Computed values

| Crystal | System | Theory | Remark | Ferroelectric switching barrier [meV per formula unit] | Energy difference between the reversed and initial states at fixed dopant positions [meV per formula unit] | Psp (half the switching charge along c) [μC/cm2] |
|---|---|---|---|---|---|---|
| polar o-Hf0.5Zr0.5O2 co-doped on the cation sublattice with Ba (3.12%) and Ta (6.25%) | stress-free, one SQS (Zr15Hf14Ta2BaO64), homogeneous switching, polar layers become spacers and spacers become polar | PBEsol | not checked against measurements | 52.6 | 0.4 | 54.2 |